compound & symmetry & case & functional & remark & result \\
\hline
zircon-type HfSiO4 & - & N_O, total magnetic moment 0 μB for q = +1 and 1 μB for q = 0 & r2SCAN & one charge is never the lowest (negative U); the same atoms are lower as another defect; the spin is unsure; a lower electronic state was found; one vibration describes it poorly; such barriers missed their lab check, and real ones can be far lower & ΔEb for hole capture, q = 0 (classical, from potential energy curves along the configuration coordinate) 0.59 eV \\
alpha-quartz GeO2 & - & Mg_Ge, total magnetic moment 1 μB for q = -1 and 0 μB for q = -2 & DD-r2SCAN & the carrier changes its orbital on the way; such barriers missed their lab check, and real ones can be far lower & electron capture barrier Eb (classical, CCD, initial charge state q = -1) 0.69 eV; Marcus barrier height for electron trapping at the defect with charge -1 0.85 eV; Marcus-theory energy barrier to hole capture, initial charge -2 1.39 eV \\
m-HfO2 & - & N_O-N_O complex, at O sites with 4 Hf neighbors (average 2.20 Å) and 4 Hf neighbors (average 2.20 Å), spin moment 1 μB in the -1 charge state and 0 μB in the -2 charge state, with the -2 charge state in a metastable structure & HSE06 & one charge is never the lowest (negative U); the pair isn't bound at some charges; the host also self-traps holes; from an extrapolated curve; such barriers missed their lab check, and real ones can be far lower & ΔEb for hole capture, q = -2 (classical, from potential energy curves along the configuration coordinate) 0.39 eV \\
monoclinic ZrO2 & P21/c & Fe_Zr, total magnetic moment 4 μB for q = 0 and 5 μB for q = -1 & r2SCAN & the spin is unsure; the host also self-traps holes; from an extrapolated curve; such barriers missed their lab check, and real ones can be far lower & ΔEb for hole capture, q = -1 (classical, from potential energy curves along the configuration coordinate) 0.01 eV; Marcus-theory energy barrier to hole capture, initial charge -1 0.03 eV \\
3C-SiC & - & Si_i, total magnetic moment 1 μB for q = +1 and 0 μB for q = 0 & DD-r2SCAN & one charge is never the lowest (negative U); such barriers missed their lab check, and real ones can be far lower & electron capture barrier Eb (classical, CCD, initial charge state q = +1) 0.39 eV; Marcus barrier height for electron trapping at the defect with charge +1 0.26 eV; Marcus-theory energy barrier to hole capture, initial charge 0 1.53 eV \\
alpha-Al2O3 & R-3c & Hg on Al's site, net spin 1 μB at charge 0 and 0 μB at charge -1 & DD-r2SCAN & from an extrapolated curve; such barriers missed their lab check, and real ones can be far lower & ΔEb for hole capture, q = -1 (classical, from potential energy curves along the configuration coordinate) 0.50 eV \\
hexagonal La2O3 & - & C_O, total magnetic moment 2 μB for q = 0 and 1 μB for q = -1 & HSE06 & the carrier changes its orbital on the way; the host also self-traps holes; from an extrapolated curve; such barriers missed their lab check, and real ones can be far lower & ΔEb for hole capture, q = -1 (classical, from potential energy curves along the configuration coordinate) 1.74 eV \\
cubic Y2O3 & Ia-3 & vanadium (V, which isn't a vacancy) on Y's site, on the Y site with 6 O neighbours at a mean 2.28 Å, net spin 1 μB at charge +3 and 0 μB at charge +2 & DD-r2SCAN & the host also self-traps holes; such barriers missed their lab check, and real ones can be far lower & ΔEb for hole capture, q = +2 (classical, from potential energy curves along the configuration coordinate) 0.02 eV; Marcus-theory energy barrier to hole capture, initial charge +2 0.02 eV \\
Si & - & C_i-Ge_Si complex, total magnetic moment 1 μB for q = +1 and 0 μB for q = 0 & r2SCAN & from an extrapolated curve; such barriers missed their lab check, and real ones can be far lower & ΔEb for hole capture, q = 0 (classical, from potential energy curves along the configuration coordinate) 0.01 eV \\
tetragonal TiSrO3 & I4/mcm & Cd_Ti, total magnetic moment 1 μB for q = -1 and 0 μB for q = -2 & DD-r2SCAN & one charge is never the lowest (negative U); depends on the cell's size; may include a distortion of the host itself; such barriers missed their lab check, and real ones can be far lower & electron capture barrier Eb (classical, CCD, initial charge state q = -1) 0.41 eV \\
ordered Hf0.5Zr0.5O2 & Pc & N_i, spin state with total moment 0 μB for defect charge +3 and 1 μB for defect charge +2, metastable form of the defect at charge +2 & DD-r2SCAN & the carrier changes its orbital on the way; one vibration describes it poorly; the host also self-traps holes; such barriers missed their lab check, and real ones can be far lower & ΔEb for hole capture, q = +2 (classical, from potential energy curves along the configuration coordinate) 0.01 eV \\
wurtzite AlN & P63mc & Sb on N's site, net spin 0 μB at charge +6 and 1 μB at charge +5 & r2SCAN & one charge is never the lowest (negative U); an unsure charge correction; such barriers missed their lab check, and real ones can be far lower & ΔEb for hole capture, q = +5 (classical, from potential energy curves along the configuration coordinate) 0.18 eV; Marcus-theory energy barrier to hole capture, initial charge +5 0.18 eV \\
CdTe & - & V_Te, total magnetic moment 1 μB for q = +1 and 0 μB for q = 0 & r2SCAN & one charge is never the lowest (negative U); one vibration describes it poorly; such barriers missed their lab check, and real ones can be far lower & electron capture barrier Eb (classical, CCD, initial charge state q = +1) 0.05 eV \\
bixbyite In2O3 & Ia-3 & interstitial N, net spin 1 μB at charge +4 and 0 μB at charge +3, in a metastable form at charge +3 & HISS & the same atoms are lower as another defect; the host also self-traps holes; such barriers missed their lab check, and real ones can be far lower & ΔEb for hole capture, q = +3 (classical, from potential energy curves along the configuration coordinate) 0.13 eV; Marcus-theory energy barrier to hole capture, initial charge +3 0.13 eV \\
beta-Si3N4 & P63/m & Al on Si's site next to C on Si's site, net spin 2 μB at charge +1 and 1 μB at charge 0 & r2SCAN & the same atoms are lower as another defect; one charge would lose its carrier to a band; from an extrapolated curve; such barriers missed their lab check, and real ones can be far lower & ΔEb for hole capture, q = 0 (classical, from potential energy curves along the configuration coordinate) 0.35 eV; Marcus-theory energy barrier to hole capture, initial charge 0 0.36 eV \\
monoclinic ZnGaInO4 & P2/m & V_In-Ga_Zn complex, cation-ordered structure, In site coordinated by 6 O, average distance 2.19 Å, total magnetic moment 1 μB for q = +1 and 2 μB for q = 0, metastable configuration for q = +1 & DD-r2SCAN & may be a broken-symmetry spin state; one charge is never the lowest (negative U); the same atoms are lower as another defect; such barriers missed their lab check, and real ones can be far lower & ΔEb for hole capture, q = 0 (classical, from potential energy curves along the configuration coordinate) 0.00 eV; Marcus-theory energy barrier to hole capture, initial charge 0 0.01 eV \\